PET-OMat-S (machine-learned potential) gives VPtGa [#107] an E_form of -0.4 eV per atom.
HSE06 gives LaY2Ni2Au2 [#2] a cell volume per atom of 22 A^3/atom.
PBEsol gives RhCo4 [#166] a bulk modulus B0 of 237 GPa.
r2SCAN gives a thin film exposing the (001) face of NaSbS2 (thickness t ≈ 11 Å) an electron affinity of 4.1 eV.
SevenNet-0 (machine-learned potential) predicts that V_Sr⁰ in BaSrZnAl [#160] (28-atom cell, μi = μi(pure element)) has a formation energy of 1.2 eV.
HSE12 predicts that a neutral Se vacancy (site 2 of 4) in SnPt2S2Se4 [P3m1] (36-atom cell) has a calculated maximum bandgap in the neighbourhood of the Fermi energy of 0.284 eV and a calculated ε(lowest unoccupied) − ε(highest occupied) of 0.284 eV.
HSE06 gives AgSO4 (100) [#82] (t_film = 5.9 Å) a vacuum work function of 7.9 eV.
r2SCAN gives PdPt11Te6 [#8] (mid pair) an a-axis lattice constant of 14.45 Å, a b-axis lattice constant of 11.50 Å, a unit cell dimension c of 10.56 Å and a shortest Pd–Pd distance of 3.749 Å.